Calculated properties

WOI$_2$* on Si-terminated t-WSi$_2$(112)
functional: rev-vdW-DF2
remark: this method missed its lab check on binding energies; the surface itself rearranges; some starts fell apart, so it may be short-lived
harmonic Gibbs free energy of adsorption at 10 Pa and 200 °C: -3.15 eV
harmonic Gibbs free energy of adsorption at 10 Pa and 300 °C: -2.84 eV
harmonic Gibbs free energy of adsorption at 10 Pa and 400 °C: -2.52 eV

AlSb (F-43m, cubic), vacancy on Sb's site, charge +3, no free-carrier scattering, 1e20 defects/cm³
functional: PBEsol (partly with r2SCAN force constants) + T-matrix and Boltzmann transport
remark: the same calculation in r2SCAN missed its lab check on dopants that give free carriers; the defect's scattering is probably a little low; a lower structure may have been missed; this charge state may not be the stable one
200 K lattice thermal conductivity: 13.8 W m⁻¹ K⁻¹
400 K lattice thermal conductivity: 9.04 W m⁻¹ K⁻¹
600 K lattice thermal conductivity: 6.97 W m⁻¹ K⁻¹

an O vacancy in a stack of amorphous HfO2 between W(110) electrodes, 1.3 Å from the electrode's outer plane at interface 2, at a site bonded to 1 Hf + 3 W, 8.8×10¹³ per cm²
functional: DFT (r2SCAN)
remark: one site in one model; not checked against measurements
ΔE$_f$ at the gate-electrode Fermi level, O$_2$ molecules as reference: 4.29 eV
reaction energy for O scavenging from this site by the electrode, interstitial incorporation in its interior (negative = exothermic): 4.47 eV
ΔE$_{seg}$ of O from this site to the nearer interface (negative = favourable): -0.64 eV

gaseous Fe(dmbd)(CO)2⁻, doublet, anion of: dicarbonyl(2,3-dimethylbutadiene)iron
functional: ωB97X-D3(BJ)
Fe partial atomic charge (Hirshfeld): -0.03 e
Hirshfeld charge on the 2,3-dimethylbutadiene ligand: -0.50 e
Hirshfeld charge on each CO ligand: -0.24 e
Hirshfeld spin density on Fe: 1.25
Hirshfeld spin population on the 2,3-dimethylbutadiene ligand: -0.04
minimum Hirshfeld spin population on a single CO ligand: -0.11

one phosphorus atom incorporated on the cobalt sublattice of CoSi$_2$ at 0.7 Å below the silicon-terminated (111) face
functional: rev-vdW-DF2
P height above the topmost atoms of the clean surface: -0.17 Å
shift of P from its lattice site: 0.52 Å
shortest P–Si distance: 2.40 Å
Bader net atomic charge Q(P): -1.14 e
maximum atomic displacement d$_{max}$ in the host: 0.26 Å

4H-SiC, Cu replacing Si (CuSi), on the hexagonal site of Si, net spin 2 μB at charge +1 and 3 μB at charge 0
functional: HSE06 + one-dimensional multiphonon theory
remark: the spin is unsure; such values missed their lab check badly, and real capture can be far faster
hole capture cross section by direct multiphonon emission at 300 K for the defect in charge state 0: 1.1e-14 cm²
hole capture cross section by direct multiphonon emission at 150 K for the defect in charge state 0: 1.7e-14 cm²
hole capture cross section by direct multiphonon emission at 450 K for the defect in charge state 0: 8.1e-15 cm²
hole capture coefficient C$_p$ at 300 K by direct multiphonon capture, initial charge state 0: 1e-07 cm³/s
thermal activation energy of σ$_p$ near 300 K, hole capture by the defect in charge state 0: -0.02 eV

H penetration into Al$_3$Sc(111) (Al/Sc termination), 1.1 H atoms/nm², from its most stable site on the surface to that up to 2.15 Å deep
functional: RPBE on rescaled rev-vdW-DF2 geometries
remark: not checked against measurements
energy barrier for the entire pathway, neglecting zero-point vibrational energy: 0.68 eV

a-In-Ga-O (cation ratio In:Ga = 1:5), Ga atom (with a share of the trapped electrons; neighbours O at 1.91, 1.94, 2.05 and 2.14 Å; nearest metal In at 2.64 Å; 1.76 Å from the defect) at an O vacancy (charge 0; the missing O was bonded to 1 In and 2 Ga; nearest metals In at 1.5 Å, Ga at 1.8 Å, Ga at 2.5 Å, Ga at 3.4 Å and Ga at 3.7 Å)
functional: HSE06 ΔSCF on r2SCAN geometries
remark: not checked against measurements; a learned potential made the glass
E$_B$(Ga 2p) − ⟨E$_B$(Ga 2p, defect-free film)⟩: -0.30 eV

organosilicate glass (SiCOH) with two methyl groups to three Si (modelled as Si27C18O45H54), one CO2 molecule, at one cell's lowest site, centred 2.52 Å from the nearest atom of the undisturbed glass, closest contact O to H 2.55 Å
functional: PBE0-D3(BJ) on r2SCAN+rVV10 geometries
remark: not checked against measurements; the glass is a bond-switching model
solution energy E$_{sol}$ (gas-phase reference, negative = bound): -0.30 eV

methylated amorphous SiO$_2$ with 2.8 × 10¹⁴ Si-CH$_3$/cm² and 1.4 × 10¹⁴ OH/cm² (SiOCH model), RuO4 adsorbed on a full inhibitor layer of (dimethylamino)trimethylsilane (bound by SiMe3(NMe2) + H* → SiC3H9* + C2H7N; 0.7 per nm²), 1.45 nm² cell
functional: transition-state theory on HSE06-D3(BJ)//r2SCAN+rVV10
remark: not checked against measurements; one patch of a glass that a learned potential made; the slab may have a lower form; with estimated vibrations
E$_a$(molecular desorption, 250 °C) in the Arrhenius rate law: 0.57 eV
log10 of the molecular desorption rate constant in s⁻¹ at 150 °C: 8.5
log10 of the molecular desorption rate constant in s⁻¹ at 250 °C: 9.9
log10 of the molecular desorption rate constant in s⁻¹ at 350 °C: 10.7

dissociation of CrOF$_4$ into CrOF$_3$ and F in the gas phase
functional: PBE0-D3(BJ)//ωB97X-D3(BJ)
remark: not checked against measurements; the double hybrid and the other functionals disagree
BDE at 0 K: 1.50 eV

B2 RuAl (Pm-3m, cubic), Ga replacing Ru (GaRu)
functional: DFT-PBEsol
remark: not checked against measurements
ΔE$_f$ at a hydrostatic volume change ΔV/V$_0$ = -1.5%: 57 meV
ΔE$_f$ at a hydrostatic volume change ΔV/V$_0$ = +1.5%: -60 meV
ΔE$_f$ at -2% biaxial strain in the (001) plane: 49 meV
ΔE$_f$ at +2% biaxial strain in the (001) plane: -107 meV
strain-induced shift in formation energy, uniaxial stress along [100], ε = -1%: 10 meV
strain-induced shift in formation energy, uniaxial stress along [100], ε = +1%: -17 meV

the gas-phase dissociative ionization e⁻ + TaOCl2 → TaCl2 + O⁺ + 2 e⁻
functional: PBE0-D3(BJ)//ωB97X-D3(BJ)
remark: not checked against measurements; a ground state's spin is unsure
0 K thermochemical threshold energy: 21.73 eV

dissociation of adsorbed CNH into adsorbed CN and H on Ru(0001)
functional: RPBE//rev-vdW-DF2
barrier height from the adsorbed reactant to the transition state: 0.91 eV

aqueous conversion of [Fe(C4H3O6)(H2O)3] (octahedral, sextet, ligand bound by 1 alcohol O and 2 carboxyl O, protonated at alcohol O) to [Fe(C4H4O6)(OH)(H2O)2] (octahedral, sextet, ligand bound by 1 alcohol OH and 2 carboxyl O, protonated at alcohol O and coordinated alcohol O), balanced by liquid water; ligand, in any protonation state: L-tartrate
functional: ωB97M-V/SMD//B3LYP-D4 with no outer waters
remark: not checked against measurements
standard Gibbs energy change at 25 °C: 8.9 kJ mol⁻¹

otherwise passivated Si(001)-(2×1):Cl surface, reaction Si(SiH3)4(g) → Si(SiH3)3* + SiH3* (dissociative adsorption) at the two atoms of one dimer (bare Si and bare Si), 2.36 nm² cell
functional: r2SCAN+rVV10
remark: its k-points omit Γ, so the gap may be too wide
slab HOMO energy vs. vacuum before reaction: -6.06 eV
vacuum-referenced LUMO level of the slab prior to the reaction: -4.90 eV

SiClN(CH$_3$)$_2$(ads) → SiN(CH$_3$)$_2$(ads) + Cl(ads) on Ni-terminated δ-Ni$_2$Si(100) (axes b < a < c)
functional: rev-vdW-DF2
remark: this method missed its lab check
barrier height from the adsorbed reactant to the transition state: 0.37 eV

adlayer of MoCp on Si-terminated hexagonal MoSi2(10-11), 1.78 nm² cell
functional: rev-vdW-DF2
remark: the surface itself rearranges; at best metastable in rev-vdW-DF2; may be far too high, as forms that rebuild the surface were set aside
electron work function at a surface coverage of 5.6 nm⁻²: 3.55 eV
adsorbate Bader charge, averaged over the adlayer, at 5.6 adsorbates/nm²: 0.10 e

imidazole adsorbed on amorphous Si2N2O with 1.7 NH2, 3.4 OH and 3.4 NH per nm², coverage 0.85 per nm², intact
functional: r2SCAN+rVV10
remark: not checked against measurements; one small patch, and a learned potential made the glass; the surface is metastable, as it has a lower form
adsorption energy (negative if bound): -0.86 eV

ScI$_3$ (R-3, rhombohedral)
functional: rev-vdW-DF2
remark: not checked against measurements
formation enthalpy (from solid Sc and I₂ gas): -1.6 eV atom⁻¹

bare TiSi$_2$(001) in the C54 phase, bis(dimethylamino)dimethylsilane adsorbed, 1.57 nm² cell
functional: transition-state theory on rev-vdW-DF2//r2SCAN+rVV10
remark: not checked against measurements; the slab has a lower form
E$_a$(molecular desorption, 250 °C) in the Arrhenius rate law: 1.11 eV
log10 of the molecular desorption rate constant in s⁻¹ at 150 °C: 6.2
log10 of the molecular desorption rate constant in s⁻¹ at 250 °C: 8.8
log10 of the molecular desorption rate constant in s⁻¹ at 350 °C: 10.5
log10 of the molecular desorption rate constant in s⁻¹ at 450 °C: 11.7

amorphous In-Ga-Zn-O (In:Ga:Zn = 1:1:4), O atom (bonded to 2 In and 2 Zn; 3.56 Å from the defect) at interstitial H (charge -1; as a hydroxyl; nearest metals Ga at 2.5 Å, Zn at 2.7 Å, In at 2.8 Å, Ga at 3.4 Å and Zn at 3.6 Å)
functional: DFT (r2SCAN)
remark: not checked against measurements; a learned potential made the glass; metals trap two of the electrons, and in HSE06 such forms are almost never as stable as charge +1; includes a lasting rearrangement of the glass; without the cell's charged background, about 0.2 eV higher per unit of positive charge; with the core hole its sign may differ
initial-state ΔBE(O 1s) vs. the O mean in the defect-free film: 0.25 eV
initial-state chemical shift of the O 1s XPS binding energy from the same atom's defect-free value: 0.14 eV

a-HfO$_2$ (6.7 OH/nm²), O atom (bonded to C) of intact adsorbed CO, coverage 0.84 per nm²
functional: HSE06 ΔSCF on r2SCAN+rVV10 geometries
remark: its lab check passed, but had no case like this; one small patch, and a learned potential made the glass; less sure, as electrons probably drifted into a level that the hole pulls down
O 1s binding energy (referenced to the vacuum level of the adsorbate-free surface, calibrated to one measured line): 540.34 eV
O 1s CLS relative to the substrate component: 5.99 eV

Cl occupying the oxygen site in amorphous 5:1:6 In-Ga-Zn oxide, at an O site originally bonded to Ga at 1.82 Å, In at 2.13 Å, In at 2.19 Å, Fermi level at the conduction band minimum, against ½Cl2 and ½O2
functional: DFT (r2SCAN)
remark: a learned potential made the glass; not checked against measurements; one site in one model; in a larger cell the conduction band may take its electrons
E$_{form}$, charge state -1: 4.50 eV

nitrogen incorporated in place of oxygen in the amorphous InGaZnO$_4$ network, at an O site originally bonded to In at 2.06 Å, Zn at 2.16 Å, In at 2.21 Å, In at 2.24 Å
functional: HSE06 (relaxed in HSE06)
remark: a learned potential made the glass; not checked against measurements, and a related check on crystals missed; one site in one model
(1+/0) CTL below the CBM: 1.60 eV
(1+/0) CTL above the VBM: 1.03 eV

a-Ta$_2$O$_5$ (4.7 OH/nm²), reaction O-H* + SiMe2(NMe2)2 → O-SiMe2(NMe2)* + HNMe2 (SiMe2(NMe2)2 = bis(dimethylamino)dimethylsilane), 1.27 nm² cell, gas at 10 Pa
functional: transition-state theory on optB88-vdW//r2SCAN+rVV10
remark: not checked against measurements; one patch of a glass that a learned potential made; the slab has a lower form; with estimated vibrations
Arrhenius desorption energy E$_{des}$ of the gaseous product, T = 250 °C: 0.68 eV
log10 of the desorption rate constant of the gaseous product in s⁻¹ at 250 °C: 8.5

LuPd$_2$Sn (Fm-3m, cubic), r2SCAN structure
functional: DFT (r2SCAN)
resistivity–mean free path product, constant-λ approximation: 13.8 ×10⁻¹⁶ Ω m²

Re$_2$Al (I4/mmm, tetragonal), interstitial Re ($\mathrm{Re_{i}}$)
functional: RPBE + dilute-defect thermodynamics
remark: not checked against measurements; a host atom left its site as it relaxed; may not be converged with the cell's size
E$_f$,eff (low T, stoichiometric composition): 7.56 eV

gas-phase reaction SeH(NH2) → Se + NH3
functional: r2SCAN-D4//PBE0-D3(BJ)
remark: not checked against measurements; the products need a change of spin
ΔH^‡(298 K), single step: 145.9 kJ mol⁻¹

B-doped anatase TiO$_2$ with 1 B on the Ti sublattice and 1 H at interstitial sites per 8 f.u., lowest arrangement found, stress-free
functional: r2SCAN+rVV10
remark: this method missed its lab check; these methods wrongly put other TiO2 phases below rutile
ΔE vs. rutile: 38.0 meV per formula unit

amorphous form of Ga$_2$O$_3$, O atom (bonded to 3 Ga; 2.61 Å from the defect) at an O vacancy holding one H (charge -1; as H on metal; the missing O was bonded to 3 Ga; nearest metals Ga at 1.7 Å, Ga at 1.8 Å, Ga at 2.5 Å, Ga at 3.0 Å and Ga at 3.7 Å)
functional: DFT (r2SCAN)
remark: such values missed their lab check; a learned potential made the glass; metals trap two of the electrons, and in HSE06 such forms are almost never as stable as charge +1; the sign means little, as η is near 1
¹⁷O quadrupolar coupling constant C_Q: 2.97 MHz
EFG asymmetry parameter η: 0.96

β-Si3N4(0001) with 6.0 OH and 6.0 NH per nm², reaction O-H* + Ru(PhEt)(Et-chd) → O-Ru(PhEt)(Et-chd·H)* (Ru(PhEt)(Et-chd) = (1-ethyl-1,4-cyclohexadiene)(ethylbenzene)ruthenium), 1.50 nm² cell
functional: HSE06-D3(BJ)//r2SCAN+rVV10
remark: not checked against measurements; the slab has a lower form
energy of the adsorbed products relative to the separated reactants: -0.31 eV